compound; system; method; remark; core-level Cu 2p3/2 binding energy (from the Fermi level, calibrated to one measured line) [eV]; core-level Cu 2p3/2 binding-energy shift (relative to the substrate's own line) [eV]
bare Cu(111); "surface Cu atom (bonded to H and 9 Cu, and to C of the adsorbate; 0.4 Å above the adsorbate-free surface's top heavy atom) beside the adsorbed product of the step C5H5* → C5H4* + H* (earlier: Cp is adsorbed alone), coverage 1.14 per nm²"; RPBE ΔSCF on r²SCAN+rVV10 geometries; "its lab check passed, but had no case like this; the product may have lower forms"; 932.60; -0.21